First-principles data

Q: What does GGA-PBEsol give for HgAlInSe4 [C2]?
A: The energy relative to the composition-weighted average of HgIn2Se4 and HgAl2Se4 in their I-4 forms is 0.760 meV/atom.